Computed values

crystal & symmetry & case & method & result \\
\hline
Na2CrO2 & No. 164 & - & r2SCAN, from the optical spectrum & intraband plasma frequency 3.42 eV \\
Cs2FeO4 & Pnma & - & r2SCANh & calculated minimum direct band gap 3.11 eV; ρ_calc 4.38 g/cm^3; E_compound − E_competing phases -30 meV atom⁻¹ \\
Cs4Te3S3 & No. 4 & (111)-oriented surface & r2SCAN+rVV10 & γ_surf 0.27 J/m^2 \\
HfBeSi & No. 194 & (10-11)-oriented surface & r2SCAN meta-GGA & γ_surf 2.37 J/m^2 \\
CaMo2O4 & Fd-3m & - & r2SCAN+U & compression modulus 148 GPa \\
MgCu2Ge & No. 62 & - & r2SCAN meta-GGA & ħω_p (r²SCAN) 3.34 eV; line resistivity at 8 nm linewidth and 300 K (square cross-section, r2SCAN) 46.6 μΩ-cm; phonon-limited resistivity at 77 K from the Ziman formula (r2SCAN) 7.02 μΩ-cm; Drude mean free time of electrons at 300 K from the r2SCAN functional 12.3 fs; temperature coefficient of the phonon-limited resistivity at 300 K in r2SCAN 0.351 % per K; maximum-to-minimum directional resistivity ratio 1.84 \\
Y4PtAu3Sn4 & No. 215 & - & DFT (PBEsol) & compression modulus 94 GPa \\
TaCu3Po4 & No. 215 & - & r2SCAN meta-GGA & compression modulus 32 GPa \\